Simulation summary

Calculations on monoclinic FeCo₃Pt [#11] with r²SCAN yield a net magnetic moment μ of 1.79 Bohr magnetons per atom.
With PBEsol, we obtain for monoclinic Fe₂Pd₃Ni₃ [#6] (+1.5% (001) biaxial strain) a net magnetic moment μ of 1.06 Bohr magnetons per atom.
Calculations on hexagonal Ti₄CrAlN₂ [#187] with vdW-DF-C09 yield a net magnetic moment μ of 0.30 Bohr magnetons per atom.
With HSE06, we obtain for NiRh7Pd2 [C2] (-0.8% biaxial strain in the (001) plane) (remark: doubtful: the cells may be in different spin or electronic states, so their differences needn't come from the stated change) a net magnetic moment μ of 0.80 Bohr magnetons per atom.
With BLYP, we obtain for CoPt2Zn [P4mm] (on the lattice of CoNi2Zn) a net magnetic moment μ of 0.36 Bohr magnetons per atom.
Calculations on tetragonal RuPt₄Ni₃ [#139] with PBEsol yield a net magnetic moment μ of 0.29 Bohr magnetons per atom.
With PBEsol, we obtain for cubic Co₇Sn [#225] ([110] axis strained uniaxially by +1.6%) a net magnetic moment μ of 1.22 Bohr magnetons per atom.
Calculations on rhombohedral Co₂NiMoO₆ [#146] with optB88-vdW yield a net magnetic moment μ of 0.40 Bohr magnetons per atom.
Calculations on tetragonal Cs₂CuH₄ [#139] with r²SCAN yield a net magnetic moment μ of 0.14 Bohr magnetons per atom.
With HISS, we obtain for tetragonal Ti₄CrN₄ [#87] (+1.2% (001) biaxial strain) a net magnetic moment μ of 0.28 Bohr magnetons per atom.
With vdW-DF2, we obtain for monoclinic KCrO₂ [#12] a net magnetic moment μ of 0.00 Bohr magnetons per atom.
Calculations on hexagonal Ni₃In [#194] with PBEsol+SOC yield a net magnetic moment μ of 0.12 Bohr magnetons per atom.
With SOGGA11, we obtain for hexagonal V₃GeN₂ [#194] (with the lattice vectors of Ti₃GeN₂) a net magnetic moment μ of 0.01 Bohr magnetons per atom.
With r²SCAN, we obtain for tetragonal SrCuF₄ [#140] a net magnetic moment μ of 0.17 Bohr magnetons per atom.
With PBEsol+SOC, we obtain for UAs [P63/mmc] a net magnetic moment μ of 1.18 Bohr magnetons per atom.
Calculations on orthorhombic Mn₂N [#58] (+1% (001) biaxial strain) with MS2 yield a net magnetic moment μ of 1.59 Bohr magnetons per atom.